Task: estimate the HSE06 result for hexagonal Ni7 Ta1 (#187) (remark: doubtful: a missing or small moment may come from starting with too little spin, or none).
Answer: lowest optical-branch frequency at the BZ center (negative for an imaginary mode) 103.0 cm^-1

Task: estimate the MACE-MPA-0 (machine-learned potential) result for Cr4PtPd2Ni3 (P4mm) (remark: not the ground state).
Answer: lowest optical-branch frequency at the BZ center (negative for an imaginary mode) 54.97 cm^-1